gas-phase reaction Rh(MeCp)(CO)2 + H2 → RhH(CO)2 + MeCpH
functional: transition-state theory on r2SCAN-D4//PBE0-D3(BJ)
remark: not checked against measurements; the saddle lies below the separated products; oxidative addition wasn't searched
log10 of the rate per molecule in s⁻¹ under 100 Pa of the co-reactant (200 °C): -10.5
log10 of the rate per molecule in s⁻¹ under 100 Pa of the co-reactant (300 °C): -8.0
log10 of the rate per molecule in s⁻¹ under 100 Pa of the co-reactant (400 °C): -6.2

amorphous In-Ga-Zn oxide (In:Ga:Zn = 4:1:1), O atom (bonded to 3 In and 1 Zn; 3.34 Å from the defect) at interstitial H (charge +1; as a hydroxyl; nearest metals In at 2.5 Å, In at 2.6 Å, In at 2.8 Å, Ga at 3.1 Å and In at 3.1 Å)
functional: r2SCAN
remark: not checked against measurements; a learned potential made the glass; without the cell's charged background, about 0.2 eV higher per unit of positive charge; with the core hole its sign may differ
initial-state O 1s binding-energy shift (relative to its element's mean in the defect-free film): 0.71 eV
initial-state O 1s binding-energy shift (relative to the same atom without the defect): 0.15 eV

clean Ru(0001), reaction Hf(NMe2)4 → Hf(NMe2)3* + NMe2* (Hf(NMe2)4 = tetrakis(dimethylamido)hafnium) at a full inhibitor layer of benzenethiol (bound by PhSH → C6H5* + S* + ½ H2; 1.9 per nm²), 1.57 nm² cell
functional: r2SCAN+rVV10
remark: not checked against measurements; an unconfirmed saddle; the inhibitors move aside, over an unknown barrier
transition-state energy (relative to the separated reactants): 1.40 eV
activation barrier (from the adsorbed state): 2.33 eV
shift of the transition-state energy by the inhibitor (inhibited less uninhibited surface, each at its best site): 4.59 eV

α-quartz GeO₂, V_O center, charge +2, atom: O with 3 Ge at 1.87 to 1.93 Å, 1.9 Å from the defect
functional: PBEsol ΔSCF on r2SCAN geometries
remark: such values missed their lab check
core-level O 1s binding-energy shift (relative to the perfect crystal): 2.37 eV